r²SCAN+rVV10 run on GeSbP (Pm, #6) finished: elastic constant (C44) = 24.3 GPa, elastic constant (C55) = 19.0 GPa, elastic constant (C66) = 27.6 GPa, elastic constant (C15) = 10.5 GPa, elastic constant (C25) = -1.9 GPa, elastic constant (C35) = 3.9 GPa
HSE06 run on LuBiO3 (R3c) finished: calculated band gap = 4.2 eV
r²SCAN run on MoIr2Al8 (Immm, #71) finished: permittivity at 633 nm (ε1) = 13, permittivity at 633 nm (ε2) = 13
r²SCAN run on Mn2CrSe4 (P-1, #2) finished: elastic constant (C24) = 1.7 GPa, elastic constant (C25) = 4.7 GPa, elastic constant (C26) = -5.3 GPa, elastic constant (C34) = -0.8 GPa, elastic constant (C35) = 9.3 GPa, elastic constant (C36) = -4.2 GPa